DFT results

We ran PBEsol + Boltzmann transport on ruthenium adsorption system on bcc molybdenum (211) with one adsorbed atom per cell (146 Å² surface cell) (remark: the same calculation in r2SCAN missed its lab check) and found that its complement of the specularity parameter, 1 - p (0 for specular scattering) is 0.587, its current-direction-averaged slope of film resistivity versus inverse thickness per surface, thick-film limit is 6.54 μΩ cm nm, its Δρ·d per surface, thick-film limit, I ∥ [1-1-1] is 5.92 μΩ cm nm, its Δρ·d per surface, thick-film limit, I ∥ [01-1] is 7.15 μΩ cm nm, its per-defect diffuse scattering cross section is 23.3 Å² and its defect contribution to resistivity times film thickness, relative to the clean surface and normalized to 1 defect/nm² is 2.60 μΩ cm nm. We ran ωB97M(2)//PBE0-D3(BJ) on the gas-phase reaction Si(NEt2)4 + NH3 → Si(NH2)(NEt2)3 + HNEt2 (remark: not checked against measurements; the barrier from the reactants' complex may be much higher) and found that its enthalpy of activation at 298 K (one step, relative to separated reactants) is 182.5 kJ mol⁻¹. We ran rev-vdW-DF2 on CH₂C(CH₂)NH₂(a) → CH₂C(CH₂)NH(a) + H(a) on the Al-terminated (001) face of θ-CuAl₂ and found that its length of the breaking N-H bond in the transition state is 1.43 Å, its abs(ν_imag) at the TS, rigid slab is 1523 cm^-1, its q_Bader(ads) at the TS is -1.60 e and its zero-point vibrational energy correction to the forward reaction barrier is -0.21 eV. We ran HSE06-D3(BJ)//r²SCAN+rVV10 on the reaction O-H* + PCl3 → O-PCl2* + HCl on amorphous Si2N2O with 1.7 NH2, 3.4 OH and 3.4 NH per nm² (1.18 nm² cell) (remark: not checked against measurements; its edge-sharing tetrahedra may be unusually reactive; one patch of a glass that a learned potential made; the slab has a lower form) and found that its net reaction energy with reactants and products at infinite separation is -0.48 eV and its reaction energy from the separated reactants to the separated products, with the surface annealed is -0.59 eV. We ran ωB97M-V//PBE0-D3(BJ) on the gas-phase reaction Cu(acnac)2 → Cu(acnac) + acnac (acnac: 4-methylamino-3-penten-2-onato) (remark: not checked against measurements) and found that its reaction enthalpy for bond cleavage at 298 K is 277.2 kJ mol⁻¹, its reaction free energy at 298 K and 1 bar is 213 kJ mol⁻¹, its reaction free energy at 500 K and 1 bar is 169 kJ mol⁻¹ and its reaction free energy at 700 K and 1 bar is 126 kJ mol⁻¹. When a Ni dopant on a Ga site in beta-Ga₂O₃ (C2/m) (on the Ga site with 6 O neighbours at a mean 2.00 Å, net spin 1 μB at charge 0 and 2 μB at charge -1) is calculated with DD-r²SCAN + one-dimensional multiphonon theory with HSE06 coupling (remark: the host also self-traps holes; from an extrapolated curve; other routes probably dominate; such values missed their lab check badly, and real capture can be far faster), the direct multiphonon-emission cross section for valence-band hole capture at 300 K, q = -1 is 3.1e-16 cm². We ran transition-state theory on RPBE//r²SCAN+rVV10 on the ligand transfer F* + SiHCl(CH3)2 → Cl* + SiHF(CH3)2, which hands Cl to a top Sn atom (originally bonded to 6 F) on SnF4(001) (1.65 nm² cell) (remark: r2SCAN+rVV10 missed its lab check on barriers; a higher saddle may lie on the way) and found that its base-10 logarithm of the forward rate per unoccupied site in s⁻¹, from the gas at 1 Torr, 150 °C is -12.2, its base-10 logarithm of the forward rate per unoccupied site in s⁻¹, from the gas at 1 Torr, 250 °C is -9.9 and its base-10 logarithm of the forward rate per unoccupied site in s⁻¹, from the gas at 1 Torr, 350 °C is -8.3. We ran HSE06 on r²SCAN geometries on GaAs (F-43m) with Sn on 3.7% of the Ga sites (8.1×10²⁰ cm⁻³) (periodic array of neutral dopants, at the undoped r2SCAN lattice, no spin-orbit coupling) (remark: this method missed its lab check) and found that its calculated bandgap shift upon doping, measured between the host-like band edges is -0.087 eV. When orthorhombic Sr₂Pd₃P₃ (Immm) (r2SCAN structure, axes a < b < c) is calculated with r²SCAN + SOC + Boltzmann transport with a constant mean free path (remark: not checked against measurements), the three-axis average of the transverse orbital MR at a field-mean free path product of 100 T nm is 4.1 %, the three-axis average of the transverse orbital MR at a field-mean free path product of 1000 T nm is 100 %, the relative resistivity change from orbital motion in a longitudinal magnetic field, averaged over three axes at Bℓ = 100 T nm is 1.5 % and the relative resistivity change from orbital motion in a longitudinal magnetic field, averaged over three axes at Bℓ = 1000 T nm is 32 %. When the potassium–manganese neutral-atom pair in isolation (lowest electronic state found, positive if the Mn end is positive) is calculated with scalar-relativistic r²SCAN, the dipole moment at a separation of 1.1 Å is 1.34 D, the dipole moment at a separation of 1.2 Å is 1.04 D, the dipole moment at a separation of 1.3 Å is 0.34 D, the dipole moment at a separation of 1.4 Å is -0.47 D, the dipole moment at a separation of 1.5 Å is -1.72 D and the dipole moment at a separation of 1.6 Å is -4.90 D. We ran r²SCAN ΔSCF on HSE06 geometries on an added Cl atom (bonded to 2 Si at 2.25 to 2.26 Å with an angle of 105°; 0.2 Å into the Si from the interface) at a regular Si-Si bond with added Cl (charge +1; 1.5 Å into the Si from the interface) in a stack of model structure 2 for the SiO₂-on-Si(001) system (remark: atoms' shifts narrowly missed their lab check; one small model of the interface; the named bond stays whole, and another breaks) and found that its Cl 2p3/2 BE (vs. Si VBM, calibrated to one measured peak) is 200.41 eV. We ran HSE06 (partly with r²SCAN force constants) + T-matrix and Boltzmann transport on a Sc dopant on an In site in rhombohedral ZnInGaO₄ (R3m) (ordered model, neutral, 1e20 defects/cm³) (remark: the same calculation in r2SCAN missed its lab check; the real, disordered material conducts heat much less well) and found that its κ_lat perpendicular to c at 300 K is 26.7 W/mK and its lattice thermal conductivity along the c axis at 300 K is 18.9 W/mK. When CH₃C adlayer on Si-terminated Mo₃Si(110) (1.35 nm² cell) is calculated with optB88-vdW//rev-vdW-DF2 (remark: not checked against measurements), the E_form per adsorbate (mean, 9.6 nm⁻², reference states CH₄(g), H₂(g)) is 2.28 eV, the E_form per adsorbate (mean, 10.3 nm⁻², reference states CH₄(g), H₂(g)) is 2.43 eV and the E_form per adsorbate (mean, 11.8 nm⁻², reference states CH₄(g), H₂(g)) is 2.71 eV. We ran ωB97X-D3(BJ) on gaseous AlHEt (name: ethylhydridoaluminium) and found that its Al Hirshfeld charge is 0.35 e, its Hirshfeld charge on the terminal H atom bonded to the central Al is -0.17 e, its Hirshfeld partial charge on the ethyl (Et) ligand is -0.18 e, its unpaired spin population on aluminum from Hirshfeld analysis is 0.79, its Hirshfeld spin population on the terminal H atom bonded to the central Al is 0.08 and its spin population (Hirshfeld) of the ethyl fragment is 0.13. When an ordered monolayer of the amine C12H27N (R-NH2 → RNH2*, R = dodecyl) on clean monoclinic ZrO₂(-111) is calculated with rev-vdW-DF2 (remark: this kind of calculation missed its lab check), the packing density with the lower energy per molecule (2.25 vs. 4.51) is 2.25 molecules/nm². We ran RPBE on rescaled PBEsol geometries on a suspended (110)-oriented film, 2.99 nm in thickness, of cubic CoAl (Pm-3m) (15 atomic layers, 300 K, current along [001]) (remark: not checked against measurements) and found that its ballistic-limit G/W (chemical potential shift Δμ = -0.2 eV) is 19.8 G₀/nm, its ballistic-limit G/W (chemical potential shift Δμ = -0.1 eV) is 19.0 G₀/nm, its ballistic-limit G/W (chemical potential shift Δμ = +0.1 eV) is 22.7 G₀/nm and its ballistic-limit G/W (chemical potential shift Δμ = +0.2 eV) is 29.0 G₀/nm.